DFT results

Compound; Symmetry; Method; Result
Ce-Cd compound CeCd2; P6/mmm; r2SCAN; "worst-axis ρ0λ 29.7 ×10⁻¹⁶ Ω m²; degree of spin polarization of the current 11 %"
Sr-Mg compound Sr8Mg; I4/mmm; r2SCAN; worst-axis ρ0λ 33.8 ×10⁻¹⁶ Ω m²
V-Pd-Pt compound V2Pd6Pt; C2/m; r2SCAN; worst-axis ρ0λ 19.5 ×10⁻¹⁶ Ω m²
Sc-Zr-Ir compound ScZr2Ir3; P4/mmm; r2SCAN; worst-axis ρ0λ 20.8 ×10⁻¹⁶ Ω m²
La4NiGa; P21/m; r2SCAN; worst-axis ρ0λ 52.8 ×10⁻¹⁶ Ω m²
BEuN2; R-3c; r2SCAN; "worst-axis ρ0λ 178 ×10⁻¹⁶ Ω m²; degree of spin polarization of the current 100 %"
yttrium rhodium palladium silicide (YRhPdSi2); I-4m2; r2SCAN; worst-axis ρ0λ 20.9 ×10⁻¹⁶ Ω m²
Ti2AgAu; P4mm; r2SCAN; worst-axis ρ0λ 27.6 ×10⁻¹⁶ Ω m²
Sc-Ni-Al compound Sc12Ni5Al; Immm; r2SCAN; worst-axis ρ0λ 37.4 ×10⁻¹⁶ Ω m²
Cu-Pd-Sn compound Cu2PdSn; Pmmn; r2SCAN; worst-axis ρ0λ 11.3 ×10⁻¹⁶ Ω m²
barium platinum silicide (BaPtSi); P2_1/c; r2SCAN; worst-axis ρ0λ 53.6 ×10⁻¹⁶ Ω m²
barium nickel iron oxide (Ba4NiFe3O12); R-3m; r2SCAN+U; "worst-axis ρ0λ 142 ×10⁻¹⁶ Ω m²; degree of spin polarization of the current 100 %"
VMnAs; P4/nmm; r2SCAN; worst-axis ρ0λ 34.3 ×10⁻¹⁶ Ω m²
Zr2Ta3Si4; P21/c; r2SCAN; worst-axis ρ0λ 26.7 ×10⁻¹⁶ Ω m²
Mg3Ag2Zn3; Pmmm; r2SCAN; worst-axis ρ0λ 12.2 ×10⁻¹⁶ Ω m²
yttrium zinc tin germanide (Y2ZnSnGe); Pmmn; r2SCAN; worst-axis ρ0λ 54.6 ×10⁻¹⁶ Ω m²